We ran rev-vdW-DF2 on CH3CHOH adsorbed on I-precovered Mo(110) with 5.3 I atoms per nm² (1.12 nm² surface supercell) (remark: the layer rearranges into a higher form than its reference, and a lower one may exist) and found that its shortest C–Mo bond length between adsorbate and surface is 2.31 Å, its shortest H–Mo bond length between adsorbate and surface is 1.95 Å, its shortest O–Mo bond length between adsorbate and surface is 2.27 Å, its max. C-H bond length (adsorbate) is 1.16 Å, its C-C bond length of the adsorbed species is 1.53 Å and its d(C–O) in the adsorbate is 1.51 Å.